DFT results

We ran r²SCAN ΔSCF on r²SCAN+rVV10 geometries on an O atom (in C2H4O2; bonded to C, and to Si of the surface) of reacted acetic acid (turned into C3H7O2 (with CH3 from the slab, on Si)) on amorphous SiO2 with 2.1 OSiMe3 and 2.1 OH per nm² (coverage 0.69 per nm²) (remark: its lab check passed, but had no case like this; one small patch, and a learned potential made the glass; the surface is metastable, as it has a lower form; other products may be lower) and found that its core-level O 1s binding energy (from the vacuum level of the adsorbate-free surface, calibrated to one measured line) is 536.53 eV, its core-level O 1s binding-energy shift (relative to the substrate's own line) is -1.05 eV, its initial-state part of the O 1s shift (relative to the substrate's own line) is -1.02 eV and its final-state (screening) part of the O 1s shift (relative to the substrate's own line) is -0.03 eV.